Within r2SCAN + dilute-defect thermodynamics, Rh vacancy in RhAl (Pm-3m) (remark: not checked against measurements) is found to have an effective defect formation energy in the stoichiometric compound at low temperature of 0.82 eV. Within PBEsol + dilute-defect thermodynamics, Os on Al's site in Os2Al3 (I4/mmm) (the 2a Al site) (remark: not checked against measurements) is found to have an effective defect formation energy in the stoichiometric compound at low temperature of 1.37 eV.